Computed values

At the r2SCAN level, amorphous Sb18Si18Te64 (remark: a learned potential made the glass) shows a static relative permittivity ε$_r$ of 23.9.
According to r2SCAN, non-crystalline 55.7SiO$_2$–41.2MgO–3.1B$_2$O$_3$ (mol%) (remark: a learned potential made the glass) has a static relative permittivity ε$_r$ of 6.09.
According to r2SCAN, amorphous Y35Si30B20Al15 oxide (remark: a learned potential made the glass) has a static relative permittivity ε$_r$ of 9.74.
According to r2SCAN, non-crystalline 90TiO$_2$–10WO$_3$ (mol%) (remark: a learned potential made the glass) has a static relative permittivity ε$_r$ of 29.6.
According to r2SCAN, non-crystalline 50ZnO–29GeO$_2$–16WO$_3$–5SiO$_2$ (mol%) (remark: a learned potential made the glass) has a static relative permittivity ε$_r$ of 9.53.
According to r2SCAN, amorphous Si53Al19Y18Zr10 oxide (remark: a learned potential made the glass) has a static relative permittivity ε$_r$ of 8.46.
At the r2SCAN level, non-crystalline Si$_{0.72}$Zr$_{0.22}$Ca$_{0.06}$O$_{0.48}$N$_{0.974}$ (remark: a learned potential made the glass) shows a static relative permittivity ε$_r$ of 11.2.
According to r2SCAN, non-crystalline 55HfO$_2$–45TiO$_2$ (mol%) (remark: a learned potential made the glass) has a static relative permittivity ε$_r$ of 23.2.